Simulation summary

PBEsol+DMFT run on Mn2NiGaN (P4/mmm) finished: max. long-lived d moment (PM state) = 1.900 Bohr magnetons, largest instantaneous d-shell moment m_inst = 2.606 Bohr magnetons
PBEsol+DMFT run on cubic Co2Ta (Fd-3m, No. 227), (001) plane strained biaxially by -0.75% finished: max. long-lived d moment (PM state) = 0.234 Bohr magnetons, largest instantaneous d-shell moment m_inst = 1.475 Bohr magnetons, quasiparticle mass enhancement 1/Z = 1.364